Simulation summary

LAK on r²SCAN geometries run on amorphous-phase InGaZnO4, Ga atom (bonded to 4 O at 1.81 to 1.91 Å), defect-free, quenched sample 1 (remark: such values missed their lab check; a learned potential made the glass) finished: quadrupole coupling C_Q of ⁷¹Ga = 12.9 MHz